With transition-state theory on r²SCAN+rVV10 (no better than guessing on published processes), we obtain for the initial uptake of (cyclopentadienyl)trimethoxohafnium with no inhibitor on bare Cu(111) surface relative to amorphous Al2O3 with 7.2 OH nm⁻² (precursor pressure of 10 Pa) (remark: this method missed its lab check on sticking probabilities; first steps on ideal surfaces, not a film's selectivity; one patch of a glass that a learned potential made; the limits are for a further step that takes 1 s or no time; the slab has a lower form; this approach missed its lab check on selectivity) a lower limit of log10 of the uptake rate on Cu(111) over that on Al2O3 (150 °C) of -1.7, a lower limit of log10 of the uptake rate on Cu(111) over that on Al2O3 (250 °C) of -5.2, a lower limit of log10 of the uptake rate on Cu(111) over that on Al2O3 (350 °C) of -6.6, a upper limit of log10 of the uptake rate on Cu(111) over that on Al2O3 (150 °C) of -0.2, a upper limit of log10 of the uptake rate on Cu(111) over that on Al2O3 (250 °C) of -1.4 and a upper limit of log10 of the uptake rate on Cu(111) over that on Al2O3 (350 °C) of -2.4.